Simulation summary

orthorhombic tantalum(V) nitride | HSE | magnetization M: 0.00 Bohr magnetons per atom
tetragonal cesium bifluoride | r²SCAN | magnetization M: 0.00 Bohr magnetons per atom